Simulation summary

We ran HSE06 with spin-orbit coupling on WSi2 in Pnma and found that its momentum-space separation Δk of the Weyl nodes nearest the Fermi energy from HSE06 is 0.00 Å⁻¹ and its log₁₀ of the HSE06 free-electron density n (cm⁻³) at 300 K is 20.5.